Simulation summary

LDA predicts that orthorhombic Pt₅Pd (space group Cmmm) (under +1.5% shear between [001] and [100]) has a DOS within ~0.2 eV of EF of 1.817 states/eV per atom.

r2SCAN predicts that Ba2InO3F (space group P4/nmm) (-1% biaxial strain in the (001) plane) (remark: without LO-TO splitting) has a highest Γ-point phonon frequency of 611 cm⁻¹.

B3LYP+SOC gives orthorhombic Ga₂O₃ (gallium oxide) (space group Pnma) a computed direct band gap of 3.840 eV. When Ga2O3 (β, C2/m) is measured, the smallest direct gap is 4.9 eV (ARPES).

PBEsol predicts that Tl4GeBi2S (space group I-42m) has a ΔEf of 0.19 eV/atom.

PBEsol+DMFT gives HfRh2Zn (space group Pmmm) a largest local d moment surviving at long times in the paramagnet of 0.050 μB, a highest instantaneous on-site magnetic moment of the d electrons of 1.163 μB and a mass enhancement m*/m of 1.075.

MS-B86bl gives orthorhombic LaIrRh (space group Imma) a DOS within ~0.2 eV of EF of 0.551 states/eV per atom.

HISS gives monoclinic Al₂SnGeSe₃S (space group Cm) (remark: doubtful: the cell and its end members may not have kept one structure) a mixing enthalpy with respect to Fmm2 Al₂Sn₂Se₃S and Fmm2 Al₂Ge₂Se₃S of -7.592 meV per atom.

rigid-ion Morse (force field) gives cubic ordered Ba₀.₇₅Sr₀.₂₅O (space group Pm3̄m) (under +4.5% shear between [110] and [001]) a strain energy of 2.405 meV per atom and a shear stress σs of 0.860 GPa.